Simulation summary

Formula & Symmetry & Case & Method & Remark & Result \\
\hline
adsorbed TMA on the clean RuO2 (110) facet & - & coverage 0.85 per nm², reacted: split into AlCH3 (on O and Ru) and C2H6 (unbound), 2 Al-C bonds opened and 1 C-C bond formed & vdW-DF2 & the same calculation in r2SCAN+rVV10 missed its lab check; counts from the monomer, though the vapour can be largely dimers; other products may be lower & reaction energy for chemisorption from the gas, with reaction at the surface (negative = exothermic) -3.95 eV \\
aqueous conversion of [MoO3(C2H4NO2)(H2O)]⁻ (octahedral, singlet, ligand bound by 1 amine N and 1 carboxyl O) to [MoO3(C2H4NO2)]⁻ (trigonal bipyramidal, singlet, ligand bound by 1 amine N and 1 carboxyl O) & - & balanced by liquid water; ligand, in any protonation state: glycinate & ωB97M-V/SMD//B3LYP-D4 with 12 explicit outer waters and a learned potential's vibrations & not checked against measurements; unsure by about 10 kJ/mol & ΔG° at 25 °C 21.0 kJ mol⁻¹ \\
wurtzite ZnO & P63mc & vacancy of Zn, charge -1, spin 1/2, about Cs symmetry, nucleus: Zn with 4 O at 1.89 to 2.02 Å, 5.18 Å from the atom with the most spin, mean of 2 alike & r2SCAN on HSE06 geometries & the isotropic part lacks core polarization & ⁶⁷Zn Fermi contact parameter a -4.16 MHz; b(⁶⁷Zn) (hyperfine convention A∥ = a + 2b) 0.82 MHz \\
SiHI3 surface species on an WSi2(112) slab (tetragonal, Si-terminated) & - & - & rev-vdW-DF2 & this method missed its lab check; a pose with a barely broken bond is lower; some starts fell apart, so it may be short-lived & adsorption energy E_ads (negative = bound) -0.72 eV; E_form (ref. HI(g), SiH4(g), H2(g)) -2.74 eV \\
amorphous In-Ga-Zn-O (In:Ga:Zn = 3:1:2) & - & In atom (neighbours O at 2.07, 2.08 and 2.12 Å; H at 1.76 Å; nearest metal Ga at 3.28 Å; 1.76 Å from the defect) at an O vacancy holding two H (charge +2; as one H on metal and a hydroxyl; the missing O was bonded to 2 In and 1 Ga; nearest metals In at 2.1 Å, In at 2.4 Å, Ga at 2.4 Å, Ga at 3.2 Å and Zn at 3.5 Å) & r2SCAN meta-GGA & such values missed their lab check, which had only other elements; a learned potential made the glass & ¹¹⁵In quadrupole coupling C_Q (eQV_zz/h) -159 MHz; asymmetry parameter η of the electric field gradient tensor 0.87 \\
clean RuAl(110) & - & C atom (bonded to 3 H and N; C-N 1.47 Å; one of 6 alike) of intact adsorbed Ti(NMe2)4, 1.00 nm⁻² coverage & r2SCAN ΔSCF on r2SCAN+rVV10 geometries & its lab check passed, but had no case like this & C 1s XPS peak position on a Fermi-referenced binding-energy scale calibrated with one measured line 285.42 eV \\
N2H4* dissociation to NH2NH* and H* on the Ru(0001) surface with 1.9 preadsorbed EtCp ligands per nm² & - & simulation cell of 1.59 nm² in the surface plane & RPBE//rev-vdW-DF2 & - & reverse activation barrier from the separately adsorbed products 1.98 eV \\
amorphous In-Ga-Zn oxide (In:Ga:Zn = 5:1:3) & - & O atom (bonded to 4 In; 3.98 Å from the defect) at an O vacancy holding two H (charge +2; as one H on metal and a hydroxyl; the missing O was bonded to 3 In and 1 Zn; nearest metals In at 2.0 Å, In at 2.5 Å, In at 2.6 Å, Zn at 2.6 Å and In at 3.6 Å) & LAK on r2SCAN geometries & such values missed their lab check; a learned potential made the glass & NQCC C_Q for ¹⁷O -2.08 MHz \\
wz-GaN:Ca,Zr with 25% Ca and 25% Zr as percentages of all cation sites & - & stress-free, Ga24Ca12Zr12N48 SQS supercell, one configuration & HSE06 hybrid DFT & not checked against measurements & k_t² 17.1 % \\
cubic gallium monophosphide & - & H_i-Zn_Ga, charge 0, C3v symmetry, local vibrational mode: the 2nd highest of 4, a bend or wag of H across its bond to P, 2-fold degenerate & r2SCAN meta-GGA & less sure, as it changed much in a smaller cell & kinetic energy distribution (KED) fraction for the H atom in the defect 0.62; kinetic energy distribution (KED) fraction for one phosphorus atom 1.41 Å from the defect's hydrogen 0.22 \\
bare TiN(100) & - & reaction [C4H7O]* + Ru(EtCp)(dmpd) → dmpd* + [C4H7O]Ru(EtCp)* (Ru(EtCp)(dmpd) = (2,4-dimethylpentadienyl)(ethylcyclopentadienyl)ruthenium) at a full inhibitor layer of butanal (bound by butanal → C4H7O* + ½ H2; 5.6 per nm²), 1.78 nm² cell, gas at 10 Pa & transition-state theory on r2SCAN+rVV10 & not checked against measurements; from a constrained structure, not a true saddle; the final products' energy is unknown; with estimated vibrations & log₁₀ of the net reaction rate per surface site (s⁻¹) at 150 °C, side reactions ignored -68.7; log₁₀ of the net reaction rate per surface site (s⁻¹) at 250 °C, side reactions ignored -55.9; log₁₀ of the net reaction rate per surface site (s⁻¹) at 350 °C, side reactions ignored -47.1 \\
bare W(110) & - & O atom (bonded to H and C, and to W of the surface; donating an H bond to O) of intact adsorbed acetylacetone (enol), coverage 0.88 per nm² & r2SCAN ΔSCF on r2SCAN+rVV10 geometries & its lab check passed, but had no case like this & O 1s XPS peak position on a Fermi-referenced binding-energy scale calibrated with one measured line 532.81 eV \\
polar orthorhombic (Pca21) ZrO2 with Sc on 6.25% of the cation sites and compensating vacancies on 1.56% of the O sites & - & (001) film at +1% biaxial strain, one quasi-random Zr30Sc2O63 cell, single domain, axis 1 the long one and 3 along the polarization as counted from fluorite & r2SCAN+rVV10 & not checked against measurements & piezoelectric stress constant e33 -1.74 C/m²; piezoelectric stress constant e31 -1.94 C/m²; piezoelectric stress constant e32 -1.81 C/m²; piezoelectric stress constant e15 -0.33 C/m²; piezoelectric stress constant e24 0.64 C/m² \\
bare Mo(110) & - & MoCl5 adsorbed on a full inhibitor layer of isopropanol (bound by iPrOH → C3H7O* + ½ H2; 3.9 per nm²), less one molecule per cell,, 1.54 nm² cell, gas at 10 Pa & transition-state theory on r2SCAN+rVV10 & not checked against measurements; the inhibitors move aside, over an unknown barrier; with estimated vibrations & log₁₀ of the equilibrium fractional surface coverage of the undissociated molecule at 400 °C, reactions excluded 0.0 \\
orthorhombic Lu3Ru & Pnma, #62 & crystal structure from r2SCAN, cell edges c, a, b in order of increasing length & HSE06 hybrid DFT & - & ballistic conductance per unit area across the (111) plane 0.176 ×10¹⁵ S/m² \\
adsorbate-free Co (0001) facet & - & surface Co atom (bonded to 9 Co, and to Cl of the adsorbate; 0.1 Å above the adsorbate-free surface's top heavy atom; one of 7 alike) beside the adsorbed product of the step MoOCl4 → MoOCl3* + Cl*, 1.19 nm⁻² coverage & r2SCAN+rVV10 & the product may have lower forms & d_min(Co–Co) 2.41 angstrom; d_max(Co–Co) 2.51 angstrom; distance from surface Co to the bonded Cl atom of the adsorbate 2.43 angstrom \\
amorphous HfO2 film surface with an areal OH density of 6.7/nm² & - & reaction [C4H9S]* + MoO2Cl2 → Cl* + [C4H9S]MoO2Cl at a full inhibitor layer of butanethiol (bound by BuSH + OH* → C4H9S* + H2O; 3.3 per nm²), lateral cell area: 1.19 nm² & r2SCAN+rVV10 & not checked against measurements; from a constrained structure, not a true saddle; one patch of a glass that a learned potential made; the constraint may raise the top; the products lie above the transition state & transition-state energy relative to the separated reactants -0.71 eV \\
amorphous InGaZnO4 & - & O atom (of those within 4 Å) whose 1s level changes most at an O vacancy (charge 0) & LAK with a full core hole on r2SCAN geometries & such values missed their lab check; a learned potential made the glass; some sites may ionize in a larger cell; some sites include a lasting rearrangement of the glass & normalized first moment of the O K-edge XAS (528 to 548 eV, 1 eV broadening, aligned to the measured ZnO peak), averaged across the 3 sites with bonds to 2 Ga and 1 Zn 538.70 eV; normalized first moment of the O K-edge XAS (528 to 548 eV, 1 eV broadening, aligned to the measured ZnO peak), averaged across the 6 sites with bonds to 1 Ga and 2 Zn 538.59 eV; normalized first moment of the O K-edge XAS (528 to 548 eV, 1 eV broadening, aligned to the measured ZnO peak), averaged across the 6 sites with bonds to 2 In and 1 Ga 538.55 eV; 8-site mean of the normalised first moment M_1/M_0 of the O K-edge XAS for absorbers bonded to 2 In, 1 Ga and 1 Zn (528–548 eV integration window, 1 eV broadening, calibrated against the measured ZnO peak) 538.51 eV; normalized first moment of the O K-edge XAS (528 to 548 eV, 1 eV broadening, aligned to the measured ZnO peak), averaged across the 3 sites with bonds to 2 In and 2 Zn 538.60 eV; normalized first moment of the O K-edge XAS (528 to 548 eV, 1 eV broadening, aligned to the measured ZnO peak), averaged across the 3 sites with bonds to 3 In and 1 Ga 538.36 eV \\
a-Ga2O3 with interstitial H & - & 180-atom supercell, sample 7 & HSE06 (relaxed in HSE06) & a learned potential made the glass; the activation energy is too high, to judge by measurements & E_m (long-range, from the deepest site), q = +1 1.30 eV \\
CH3C(CH2)CH3(ads) → CH3C(CH)CH3(ads) + H(ads) on Al-terminated Al3Ti(110) & - & - & r2SCAN+rVV10//rev-vdW-DF2 & not checked against measurements & Δ_rE for separately adsorbed species 0.09 eV \\
monoclinic zirconium(IV) oxide & P2_1/c, #14 & O_i-O_i, charge +1, spin 1/2, about C1 symmetry, nucleus: Zr with 8 O at 2.10 to 2.28 Å, 2.22 Å from the atom with the most spin & PBEsol on HSE06 geometries & the sign means little, as η is near 1 & e²qQ/h (⁹¹Zr) -29.6 MHz \\
electron-impact ion-pair formation from gas-phase SiClBrI giving SiClI⁺ and Br⁻ & - & - & CCSD(T)//ωB97X-D3(BJ) & not checked against measurements & 0 K thermochemical limit for the reaction 7.97 eV \\
isolated neutral La–Lu diatomic system & - & lowest state identified, atoms colliding head-on, vs. initial relative kinetic energy & scalar-relativistic MP2 & not checked against measurements; far from CCSD(T), as second order isn't enough & minimum interatomic separation R_min in a collision at 3 eV 1.982 angstrom; minimum interatomic separation R_min in a collision at 10 eV 1.781 angstrom; minimum interatomic separation R_min in a collision at 30 eV 1.531 angstrom \\
Si(100)-(2×1), with one H on each dimer atom & - & etch step (*Si)2(*SiH)Si(OH) + H2O(g) + H2O(g) → (*Si)(*SiH)Si(OH)2 + *SiH + H2O(g) (H2O breaking the Si-Si back bond, with a second H2O as the proton's relay), 1.18 nm² cell & transition-state theory on ωB97M-V//r2SCAN+rVV10 & r2SCAN+rVV10 missed its lab check on barriers & log10 k_ads→TS (s⁻¹) at 25 °C, adsorbed state as reactant -18.7; log10 k_ads→TS (s⁻¹) at 250 °C, adsorbed state as reactant -6.2; log10 k_ads→TS (s⁻¹) at 600 °C, adsorbed state as reactant 0.4 \\